Computed values

- C38H34N6O2 [P-1]: r2SCAN+rVV10 conduction-band effective mass at 3° to the b direction 0.97 m₀, me* at 3° from the (100) plane normal 34 m₀
- SnC2O4 [C2/c]: r2SCAN+rVV10 me* at 13° from c 3.0 m₀, me* at 13° from the (100) plane normal 7.5 m₀, effective electron mass in the b direction 9.8 m₀
- C12H8CuIN4 [P-1, no. 2]: r2SCAN+rVV10 effective electron mass at 13° to the [1−10] direction 5.1 m₀, effective electron mass at 20° to the [111] direction 8.0 m₀, effective electron mass at 8° to the [11−1] direction 27 m₀
- PbCd2F8 [I-42m]: r2SCAN meta-GGA electron mass m* in the basal (ab) plane 0.41 m₀, effective mass of electrons along the crystallographic c axis 0.46 m₀